formula; space group; system; theory; result
YNiAu; P21/c; -; MACE-MPA-0 (machine-learned potential); enthalpy of formation -0.61 eV/atom
La₂Mn₂Rh₃B₄; Fmmm; -; DFT-PBEsol; net spin moment 0.27 μB per atom
SiO₂; C2; vanadium on the Si site (site 4 of 4), V doping level: 12.5%; DFT-PBEsol; "unit cell dimension a 7.742 angstrom; lattice constant b 11.96 angstrom; unit-cell parameter c 4.956 angstrom; average of the 4 shortest interatomic distances from the doping site 1.776 angstrom; per-atom volume change ΔV/V0 2.110 %"
YAl2In3Te6; C2/m; -; DFT (LDA); enthalpy of formation -0.52 eV/atom